Simulation summary

At the hybrid DFT (HSE06) level, an N vacancy near the interface of SiO2 on the polar faces of GaN (0.7 Å into the GaN from interface 2, the N face, (000-1), of GaN against SiO2, at a site bonded to 3 Ga + 1 Si) (remark: one site in one model; the defect moves or rebonds away from this site) shows a total spin magnetic moment (q = +1) of 0.00 μ_B and a d_min(Si-Ga) across the vacancy, q = +1 of 3.01 Å.
According to DFT (PBEsol), tetragonal (P42/nmc) HfO2 doped with 6.25 at.% Sn (cation basis) (polar-phase (001) in-plane lattice, ε∥ = 0%, this phase in its lowest-energy epitaxial orientation, single quasirandom Hf30Sn2O64 supercell) (remark: the same calculation in r2SCAN+rVV10 missed its lab check; the tetragonal cell is distorted, and is tetragonal only on average) has an energy above the polar Pca2_1 film of 66.1 meV per formula unit.